* La2AgZn4Al3 (space group P-4m2, tetragonal): r²SCAN plasma energy 4.48 eV, RMS Fermi velocity 6.41 ×10⁵ m/s, bulk resistivity × electron mean free path 16.4 ×10⁻¹⁶ Ω m², minimum unscreened plasma frequency 4.18 eV, ħω_p (max) 4.62 eV, product of resistivity and electron mean free path along the most favourable axis 14.7 ×10⁻¹⁶ Ω m²
* Na2CdPb (space group F-43m, cubic): r²SCAN plasma energy 2.52 eV, RMS Fermi velocity 7.96 ×10⁵ m/s, bulk resistivity × electron mean free path 64.8 ×10⁻¹⁶ Ω m²
* La2Au3Zn4Ge (space group P-4m2, tetragonal): r²SCAN plasma energy 4.28 eV, RMS Fermi velocity 4.74 ×10⁵ m/s, bulk resistivity × electron mean free path 13.9 ×10⁻¹⁶ Ω m², minimum unscreened plasma frequency 2.42 eV, ħω_p (max) 4.95 eV, product of resistivity and electron mean free path along the most favourable axis 10.5 ×10⁻¹⁶ Ω m²
* MgHfZr (space group I4mm): r²SCAN plasma energy 3.13 eV, RMS Fermi velocity 3.90 ×10⁵ m/s, bulk resistivity × electron mean free path 22.2 ×10⁻¹⁶ Ω m², minimum unscreened plasma frequency 2.33 eV, ħω_p (max) 3.46 eV, product of resistivity and electron mean free path along the most favourable axis 17.9 ×10⁻¹⁶ Ω m²
* ScHf2CuAu2Zn3 (space group Amm2, orthorhombic): r²SCAN plasma energy 3.54 eV, RMS Fermi velocity 3.90 ×10⁵ m/s, bulk resistivity × electron mean free path 16.9 ×10⁻¹⁶ Ω m², minimum unscreened plasma frequency 1.95 eV, ħω_p (max) 5.35 eV, product of resistivity and electron mean free path along the most favourable axis 8.54 ×10⁻¹⁶ Ω m²
* ScCoBC (space group P4/nmm): r²SCAN plasma energy 2.78 eV, RMS Fermi velocity 2.76 ×10⁵ m/s, bulk resistivity × electron mean free path 19.0 ×10⁻¹⁶ Ω m², minimum unscreened plasma frequency 1.17 eV, ħω_p (max) 3.31 eV, product of resistivity and electron mean free path along the most favourable axis 13.7 ×10⁻¹⁶ Ω m²
* Ti2Nb3B6 (space group Cmmm, orthorhombic): r²SCAN plasma energy 3.63 eV, RMS Fermi velocity 5.23 ×10⁵ m/s, bulk resistivity × electron mean free path 20.5 ×10⁻¹⁶ Ω m², minimum unscreened plasma frequency 2.97 eV, ħω_p (max) 4.41 eV, product of resistivity and electron mean free path along the most favourable axis 14.5 ×10⁻¹⁶ Ω m²
* Ti3Fe2Ga (space group P4/mmm, tetragonal): r²SCAN plasma energy 3.08 eV, RMS Fermi velocity 3.57 ×10⁵ m/s, bulk resistivity × electron mean free path 20.2 ×10⁻¹⁶ Ω m², minimum unscreened plasma frequency 1.36 eV, ħω_p (max) 3.65 eV, product of resistivity and electron mean free path along the most favourable axis 14.7 ×10⁻¹⁶ Ω m²
* Pd2Au3Al2 (space group C2/m, monoclinic): r²SCAN plasma energy 6.82 eV, RMS Fermi velocity 10.4 ×10⁵ m/s, bulk resistivity × electron mean free path 11.2 ×10⁻¹⁶ Ω m², minimum unscreened plasma frequency 6.19 eV, ħω_p (max) 7.81 eV, product of resistivity and electron mean free path along the most favourable axis 8.66 ×10⁻¹⁶ Ω m²
* BaCu6Si2 (space group P4/mmm): r²SCAN plasma energy 5.00 eV, RMS Fermi velocity 6.67 ×10⁵ m/s, bulk resistivity × electron mean free path 13.6 ×10⁻¹⁶ Ω m², minimum unscreened plasma frequency 3.09 eV, ħω_p (max) 5.72 eV, product of resistivity and electron mean free path along the most favourable axis 10.4 ×10⁻¹⁶ Ω m²
* La4AgAu3 (space group Pmm2, orthorhombic): r²SCAN plasma energy 3.62 eV, RMS Fermi velocity 4.74 ×10⁵ m/s, bulk resistivity × electron mean free path 18.8 ×10⁻¹⁶ Ω m², minimum unscreened plasma frequency 3.35 eV, ħω_p (max) 3.86 eV, product of resistivity and electron mean free path along the most favourable axis 16.5 ×10⁻¹⁶ Ω m²
* PdAu2O4 (space group P4/ncc, tetragonal): r²SCAN plasma energy 1.62 eV, RMS Fermi velocity 3.83 ×10⁵ m/s, bulk resistivity × electron mean free path 74.5 ×10⁻¹⁶ Ω m², minimum unscreened plasma frequency 1.16 eV, ħω_p (max) 2.28 eV, product of resistivity and electron mean free path along the most favourable axis 43.0 ×10⁻¹⁶ Ω m²